Q: What does PBEsol give for a nanosheet of Mo₂WS₆ (No. 8) (1-layer slab)?
A: The theoretical band gap is 1.7 eV.

Q: What does r2SCAN give for Sn₄Ge₂PbSi (No. 6)?
A: The density of states within about 0.4 eV of the Fermi energy is 0.176 states/eV per atom and the mixing energy relative to Sn₂GeSi and Sn₂GePb in the P3m1 structure is -5.313 meV per atom.

Q: What does MACE-MPA-0 (machine-learned potential) give for the (110) surface of L10 FePt (P4/mmm) (5.7 Å film)?
A: The E_surf is 2.1 J/m2.

Q: What does PBE give for the (10-10) surface of ZrSiC2 (P63mc) (5.7 Å film) (remark: doubtful: it includes the strain energy of another functional's geometry)?
A: The E_surf is 1.4 J/m2.

Q: What does PBEsol give for CuAu-ordered InAlAs2 (P-4m2)?
A: The theoretical width of the largest electronic gap close to EF is 0.637 eV and the theoretical highest occupied to lowest unoccupied eigenvalue gap is 0.637 eV.

Task: estimate the HSE06@PBE result for a nanosheet of Bi₂SSeTe (No. 160) (N = 2 layers).
Answer: theoretical band gap 1.3 eV

Task: estimate the PBE result for a (112̄0)-oriented slab of AlGaAs₂ (~10 Å thick ({110} of the parent cubic lattice)).
Answer: lattice parameter along the a axis 7.043 Å, unit-cell edge length b 7.046 Å, average nearest-neighbor distance ⟨dNN⟩ 2.470 Å and thickness d from the bottommost to the topmost atom 8.585 Å

Q: What does vdW-DF-C09 give for BaZrAl4SiGe3 (Pm)?
A: The mixing energy relative to BaZrAl₄Ge₄ and BaZrAl₄Si₄ in the P2/m structure is 3.512 meV per atom.